First-principles data

| formula | space group | method | maximum spin moment within an atomic sphere [μB] | energy of the lowest competing magnetic order relative to the lowest altermagnetic order [meV per magnetic atom] |
|---|---|---|---|---|
| MgMnWO6 | P42nm | r2SCAN+U | 2.59 | -12 |